C4H8Cl2CuN2O4 [C2/c] by r²SCAN+rVV10 => bulk over shear modulus 2.07, longitudinal sound speed 4.27 km/s, transverse sound speed 2.31 km/s, mean sound speed 2.58 km/s, Debye temperature 353 K, minimum lattice thermal conductivity 1.0 W/(m K)